ZrHfO4 (space group I-4m2), 1 + 1 superlattice
functional: PBE
highest zone-centre vibration of the computed cell: 617.1 cm⁻¹

ZrSi2CGe2 (space group Imm2)
functional: PBE
highest zone-centre vibration of the computed cell: 788.1 cm⁻¹

AlScO3 (space group Pm-3m)
functional: PBEsol
highest zone-centre vibration of the computed cell: 880.1 cm⁻¹
Poisson's ratio (Hill average): 0.236
longitudinal speed of sound in a polycrystal: 9.756 km/s
transverse speed of sound in a polycrystal: 5.737 km/s
elastic Debye temperature: 896.3 K
experimental value: AlScO3 (Pnma): transverse speed of sound 4.86 km/s (polycrystal, bulk density 4.15 g/cm3); AlScO3 (perovskite, Pnma): longitudinal speed of sound 10.08 km/s (isotropic aggregate value)

Li2NaRbSe4 (space group P-6m2), 1 + 1 superlattice
functional: PET-OMAD-S+D3(BJ) (machine-learned potential)
highest zone-centre vibration of the computed cell: 252.6 cm⁻¹